Computed values

crystal  case  method  remark  O 1s binding energy shift in the initial-state approximation, relative to the O mean in the pristine film [eV]  initial-state contribution to the O 1s binding energy shift, referenced to the same atom with no defect present [eV]
amorphous InGaZnO₄ quenched at 270 K/ps  O atom (bonded to 1 In, 1 Ga and 1 Zn; 2.74 Å from the defect) at an O vacancy holding one H (charge +1; as H on metal; the missing O was bonded to 2 In, 1 Ga and 1 Zn; nearest metals Ga at 1.8 Å, In at 2.2 Å, In at 2.3 Å, Zn at 2.4 Å and In at 3.6 Å)  r2SCAN  not checked against measurements; a learned potential made the glass; without the cell's charged background, about 0.2 eV higher per unit of positive charge; with the core hole its sign may differ  -0.20  0.08